Calculated properties

AuTi₁₀Sb₅ (space group No. 5) | HSE06 | density of electronic states g(E) within roughly 0.4 eV on either side of the Fermi level: 0.537 states/eV per atom
Cr₄ZnCuS₈ (space group No. 22), neutral sulfur interstitial, 28-atom cell | SCAN+rVV10 | density of electronic states g(E) within roughly 0.4 eV on either side of the Fermi level: 0.239 states/eV per atom | spin polarization ratio near the Fermi energy: 67.53 % | total spin magnetic moment of the cell: 22.01 μB | largest atomic spin magnetic moment: 2.910 μB
Sc9Bi3CN2 (space group P-3m1) | r2SCAN+SOC | density of electronic states g(E) within roughly 0.4 eV on either side of the Fermi level: 0.777 states/eV per atom | mixing energy relative to Sc₃BiN and Sc₃BiC in the Pm3̄m structure: -1.175 meV atom⁻¹
HfTiZr2Ni2Si6 (space group Cm) | HSE06 | density of electronic states g(E) within roughly 0.4 eV on either side of the Fermi level: 0.409 states/eV per atom
Cu2C3S3 (space group P-1), Bi substituting for Cu (site 1 of 3), 12.5% Bi | rev-vdW-DF2 | density of electronic states g(E) within roughly 0.4 eV on either side of the Fermi level: 0.168 states/eV per atom
W₂Si (space group No. 70), gallium-for-silicon substitution, 1 in 12 | r2SCAN+SOC | density of electronic states g(E) within roughly 0.4 eV on either side of the Fermi level: 0.476 states/eV per atom
In₇Ni₃ (space group No. 229), neutral indium interstitial, 40-atom cell | r2SCAN+rVV10 | density of electronic states g(E) within roughly 0.4 eV on either side of the Fermi level: 0.247 states/eV per atom
WCuBa₂O₆ (space group No. 139), neutral oxygen interstitial, 30-atom cell | PBEsol | density of electronic states g(E) within roughly 0.4 eV on either side of the Fermi level: 0.174 states/eV per atom | spin polarization ratio near the Fermi energy: -58.71 % | total spin magnetic moment of the cell: 2.998 μB | largest atomic spin magnetic moment: 0.745 μB
GaTi₃N₂ (space group No. 194), oxygen-for-nitrogen substitution, 1 in 16 | PBEsol | density of electronic states g(E) within roughly 0.4 eV on either side of the Fermi level: 0.477 states/eV per atom
A15 PdTi₃, mercury-for-palladium substitution, 1 in 8 | PBEsol | density of electronic states g(E) within roughly 0.4 eV on either side of the Fermi level: 1.278 states/eV per atom
MgLaRu2Ge2 (space group P4mm) | r2SCAN+SOC | density of electronic states g(E) within roughly 0.4 eV on either side of the Fermi level: 0.391 states/eV per atom
Zr₃C₂S (space group No. 194) | HSE06 | density of electronic states g(E) within roughly 0.4 eV on either side of the Fermi level: 0.176 states/eV per atom
Sr₄Pd₄Au₄As₄Bi₃Sb (space group No. 107) | HSEsol | density of electronic states g(E) within roughly 0.4 eV on either side of the Fermi level: 0.335 states/eV per atom | mixing energy relative to SrPdAuAsSb and SrPdAuAsBi in the P4/nmm structure: -2.944 meV atom⁻¹
MoAs (space group No. 156), silicon-for-arsenic substitution, 1 in 18 | optPBE-vdW | density of electronic states g(E) within roughly 0.4 eV on either side of the Fermi level: 0.493 states/eV per atom
NbZr₄HfN₆ (space group No. 156), selenium-for-nitrogen substitution (site 6 of 6), 1 in 18 | r2SCAN+SOC | density of electronic states g(E) within roughly 0.4 eV on either side of the Fermi level: 0.327 states/eV per atom
RhLaP (space group No. 194), selenium-for-phosphorus substitution, 1 in 8 | r2SCAN-L (remark: doubtful: the cell isn't fully relaxed) | density of electronic states g(E) within roughly 0.4 eV on either side of the Fermi level: 0.724 states/eV per atom
hexagonal ZrO, hydrogen-for-oxygen substitution, 1 in 18 | r²SCAN | density of electronic states g(E) within roughly 0.4 eV on either side of the Fermi level: 0.191 states/eV per atom
AlGa₂LaMg (space group No. 119), neutral missing gallium atom, 25-atom cell | r2SCAN+SOC | density of electronic states g(E) within roughly 0.4 eV on either side of the Fermi level: 0.341 states/eV per atom
Pt₉TiSc₂ (space group No. 123), neutral missing platinum atom (site 2 of 4), 24-atom cell | LDA | density of electronic states g(E) within roughly 0.4 eV on either side of the Fermi level: 0.503 states/eV per atom
Zn₅RhY₆ (space group No. 12), gallium-for-zinc substitution (next to 8 Y and 6 Zn), 1 in 15 | HSEsol | density of electronic states g(E) within roughly 0.4 eV on either side of the Fermi level: 0.513 states/eV per atom
TiZr₂Si₂ (space group No. 127), scandium-for-titanium substitution, 1 in 6 | r2SCAN+SOC | density of electronic states g(E) within roughly 0.4 eV on either side of the Fermi level: 0.802 states/eV per atom
SnSi₃CGe₃ (space group No. 160), indium-for-tin substitution, 1 in 4 | LDA | density of electronic states g(E) within roughly 0.4 eV on either side of the Fermi level: 0.115 states/eV per atom
Fe₉O₁₀ (space group No. 2), neutral missing oxygen atom (site 3 of 5), 38-atom cell | LDA (remark: not the ground state) | density of electronic states g(E) within roughly 0.4 eV on either side of the Fermi level: 0.782 states/eV per atom | spin polarization ratio near the Fermi energy: -47.97 % | total spin magnetic moment of the cell: 71.56 μB | largest atomic spin magnetic moment: 3.671 μB
1T-NbS₂, antimony-for-niobium substitution, 1 in 9 | HSE06+D3(BJ) | density of electronic states g(E) within roughly 0.4 eV on either side of the Fermi level: 0.308 states/eV per atom